Calculated properties

When m-ZrO2 (space group P21/c) with substitutional Y at 6.25% and Ge at 3.12% of cation sites plus charge-compensating vacancies at 1.56% of O sites (zero pressure, one Zr29Y2GeO63 SQS) is calculated with r2SCAN+rVV10 (remark: not checked against measurements), the total energy relative to the ferroelectric orthorhombic phase (Pca21) is -19.8 meV per formula unit.